DFT results

crystal, symmetry, case, functional, remark, result, experiment
Bi2Te3, "P-3m1, trigonal", "temperature: 600, bands: hse06, doping: 19", "Boltzmann transport with scattering in proportion to the density of states (r²SCAN's bands fitted to HSE06's, with spin-orbit coupling)", -, thermoelectric power for 10¹⁹ electrons/cm³ at 600 K in the DOS scattering model -131 μV/K; thermopower at 600 K for 10¹⁹ cm⁻³ hole doping with a scattering rate proportional to the density of states -144 μV/K, -
WBi4O8Te, "P-42m, tetragonal", (102) surface, r²SCAN, -, E_surf 0.2 J/m2, -
CrB-type ScSi, "Cmcm, orthorhombic", -, r²SCAN, -, net spin moment 0.0 μB/atom, -
Sr3Ta2O8, C2/c, -, r²SCAN, -, crystallographic density Dx 6.29 g/cm^3; decomposition energy (negative if stable) 68 meV per atom; cohesive energy (E_coh) 6.63 eV atom⁻¹, -
Au2NaK2, "P4_2/mnm, tetragonal", -, r²SCAN, -, net spin moment 0.0 μB/atom, -
MgSb2Se2S2, "P6_3mc, hexagonal", -, "r²SCAN, of the electrons alone, at long wavelengths", -, optical birefringence 0.641; refractive index n 3.403, -
Al2LiF7, "C2/c, monoclinic", -, r²SCAN, -, enthalpy of formation -3.7 eV atom⁻¹, -
α-Fe2O3, "R-3c, rhombohedral", "double counting: following, bands: pbesol, kelvin: 600, wavelength: 633", "PBEsol+DMFT at 600 K with no U on the anions, paramagnetic, at long wavelengths", -, long-wavelength refractive index from DMFT 1.95, "Fe2O3 (hematite, R-3c): refractive index = 3.22 (at 589 nm)"
Bi3SrBa6F8, "P4/mmm, tetragonal", -, GGA-PBEsol, -, incompressibility 43 GPa, -
In10CdCo5, "P2/m, monoclinic", -, r²SCAN, -, crystallographic density Dx 8.16 g/cm^3; decomposition energy (negative if stable) 54 meV per atom; cohesive energy (E_coh) 3.00 eV atom⁻¹; Fermi-level density of states 0.23 per eV per atom, -
MoAlF6, "R32, rhombohedral", -, Boltzmann equation in r²SCAN+U+rVV10, without scattering by spins, "lowest directional κL at 300 K (r2SCAN+U, phonon BTE) 5.65 W/m·K; κL,max/κL,min at 300 K from the r²SCAN+U phonon BTE 1.57; isotropic average of κph (300 K, r²SCAN+U including dispersion interactions) 6.7 W/m·K", -
HfTiTaMo, F-43m, -, r²SCAN, -, volume 18 Å³/atom, -
SnGe2Si3, "P-3m1, trigonal", -, r²SCAN, -, net spin moment 0.0 μB/atom, -
SnCu4P10, "R3m, rhombohedral", "temperature: 600, bands: hse06, carriers: electrons, doping: 19", "strained cells' levels (r²SCAN, without spin-orbit coupling)", -, conduction-band deformation potential 1.9 eV, -
Tl4Ge8S3, "R-3m, rhombohedral", -, r²SCAN+rVV10, -, calculated energy gap 0.3 eV, -
Ti3BeB5, Pmma, -, r²SCAN, -, enthalpy of formation -0.9 eV atom⁻¹, -
ZrSiO4, "I4_1/amd, tetragonal", temperature: 300, Boltzmann equation in r²SCAN, -, BTE-calculated mean phonon thermal conductivity κph at 300 K using the r²SCAN functional 21.52 W/m·K; smallest principal value of the lattice thermal conductivity tensor at 300 K calculated with the r²SCAN functional 20.2 W/m·K; highest-to-lowest directional ratio of lattice thermal conductivity κl at 300 K obtained by solving the BTE with r2SCAN force constants 1.19; mean phonon Γ/ω at 300 K (r2SCAN BTE) 0.89 %; off-diagonal share of the lattice thermal conductivity at 300 K from r2SCAN Boltzmann transport 1.67 %, "thermal conductivity = 5.7 W/(m K) (zircon, 293 K)"
BaMoO4, P21/c, -, r²SCAN+U, -, shear modulus G 16 GPa; modulus of elasticity 44 GPa, -
GaMgBaNaSe4, "I-4, tetragonal", -, GGA-PBEsol, -, crystallographic density Dx 4.45 g/cm^3; decomposition energy (negative if stable) 30 meV per atom, -
Mo2BaK2O8, "R-3m, rhombohedral", -, HSE, -, calculated energy gap 6.0 eV, -
V4O7, "P-1, triclinic", -, r²SCAN+U, -, "site magnetic moment (max.) 1.32 μ_B; Js 0.63 T; lowest energy among non-FM spin configurations, referenced to FM 12 meV per magnetic atom", -
PdBaS2, "Cmcm, orthorhombic", (130) surface, r²SCAN+rVV10, -, E_surf 0.7 J/m2, -
In2Pd5Li2, "P4/mmm, tetragonal", spin-orbit: if heavy, r²SCAN, -, "electrical resistivity due to phonon scattering at 300 K in the direction of highest conductivity (r²SCAN plus any spin-orbit coupling correction) 9.51 μΩ·cm; resistivity anisotropy ρ_max/ρ_min (r2SCAN, with any spin-orbit correction) 1.25; phonon contribution to the resistivity at 77 K from Ziman's formula with the r2SCAN functional and any spin-orbit coupling (SOC) correction 2.05 μΩ·cm; phonon-limited TCR at 300 K (r2SCAN, including any SOC correction) 0.356 % per K; electron momentum relaxation time at 300 K (Drude model) 19.8 fs; ħω_p (r²SCAN) 4.75 eV", -
LuOBr, "R-3m, rhombohedral", temperature: 300, r²SCAN+rVV10, -, r2SCAN BTE lattice thermal conductivity along c at 300 K 1.54 W/m·K, -
InVRu2, "Fm-3m, cubic", -, r²SCAN+rVV10, -, incompressibility 239 GPa, -
SnLaSbO6, "P312, trigonal", -, r²SCAN, -, crystallographic density Dx 6.13 g/cm^3; cohesive energy (E_coh) 5.33 eV atom⁻¹, -
Hf3ON3, "P4/mmm, tetragonal", -, r²SCAN, -, enthalpy of formation -2.1 eV atom⁻¹, -
Bi2Ac, "C2/m, monoclinic", -, r²SCAN+rVV10, -, net spin moment 0.0 μB/atom, -
Al10NiMgTl2F36, "P3m1, trigonal", -, HSE, -, calculated energy gap 6.7 eV, -
PtRb6Ge2O2S6, "P-1, triclinic", -, HSE, -, calculated direct band gap 3.25 eV; calculated band gap with SOC 3.21 eV, -
Sn2Ba3O5S2, "I4/mmm, tetragonal", -, r²SCAN+rVV10, -, energy separation to the next conduction band at the CBM 2.31 eV; smallest energy separation to the next band among states near the valence band maximum 0.00 eV; hole effective mass in the lightest direction 0.65 m_e; magnitude of the exchange splitting of the valence band edge 0.00 eV; energy separation to the next band at the valence band maximum 0.00 eV, -
HfBaS3, "P6_3/mmc, hexagonal", (10-13) surface, r²SCAN, perhaps lowered by a distortion, E_surf 0.7 J/m2, -